| Formula | Space group | Case | Theory | Result | observed |
|---|---|---|---|---|---|
| VLiO<sub>2</sub> | P-6m2 | no spin | r²SCAN | density 4.53 g/cm³; atomisation energy per atom 5.52 eV/atom | VLiO2 (R-3m): density 4.4 g/cm³ |
| trigonal cesium titanium vanadium chloride Cs2TiVCl6 | P-3m1 | - | r2SCAN+U+rVV10 | density 3.48 g/cm³; ΔE vs. competing phases 13 meV atom⁻¹ | - |